crystal  system  functional  remark  result
adsorbate-free Si(100) with tilted dimers in a p(2×2) arrangement  band of the symmetric C-H stretch of CH2 bonded to C and N (the lower in wavenumber of 2 such; one mode per cell) at the reacting site after the step Hf(NEtMe)4 → Hf(NEtMe)3* + NEtMe*, 1.2 nm² cell  GGA-PBEsol  not checked against measurements; the product may have lower forms; rough, from few k-points  IIR per cell (in-plane, x + y) 21 km/mol
α-cristobalite SiO2(101) with 4.9 NH2 per nm²  band of the skeletal bend at N bonded to two C and Hf (mixed with the skeletal bend at Hf bonded to five N; the lower in wavenumber of 2 such; one mode per cell) at the reacting site after the step N-H* + Hf(NEtMe)4 → N-Hf(NEtMe)3* + HNEtMe, 1.6 nm² cell  GGA-PBEsol  not checked against measurements; one of several forms of this termination; the product may have lower forms; less sure, as it couples to atoms that were held; rough, from few k-points  IIR per cell (in-plane, x + y) 43 km/mol
β-phase Si3N4 (0001) surface with areal densities of 6.0 NH2/nm² and 6.0 NH/nm²  band of the bend of CH bonded to two C and Hf (mixed with the C-C stretch of CH bonded to two C and Hf; the 2nd highest in wavenumber of 5 such; 2 modes per cell) at the reacting site after the step N-H* + HfCp(NMe2)3 → N-Hf(C5H5)(NMe2)2* + HNMe2, 1.5 nm² cell  rev-vdW-DF2  not checked against measurements; the product may have lower forms  per-cell infrared absorption intensity for light polarized normal to the surface 0.1 km/mol